First-principles data

formula & method & remark & energy of substitutional W relative to the lowest-energy W configuration there [eV] & energy of the W–vacancy complex on Mo sites above the most stable W configuration there [eV] & energy difference between the W interstitial or interstitialcy and the most stable state of W there [eV] \\
\hline
W diffusion along the Σ5 (001) twist grain boundary in bcc Mo & DFT (r2SCAN) & this method missed its lab check & 0.00 & 1.47 & 2.03 \\